{"formula": "alpha-manganese(II) selenide", "xc": "RPA@PBEsol", "remark": "not the ground state; doubtful: it includes the strain energy of another functional's geometry", "formation energy [eV/atom]": -0.73, "experimental value": "formation enthalpy -154.9 kJ/mol"}
{"formula": "tetragonal AsSU", "sg": "No. 129", "xc": "GGA-PBEsol", "formation energy [eV/atom]": -1.13}
{"formula": "NiPdB", "sg": "P4/mbm", "case": "1 + 1 superlattice", "xc": "MACE-MPA-0 (machine-learned potential)", "formation energy [eV/atom]": -0.15}
{"formula": "HfZrZnN", "sg": "Amm2", "case": "1 + 1 superlattice", "xc": "GGA-PBEsol", "formation energy [eV/atom]": -1.12}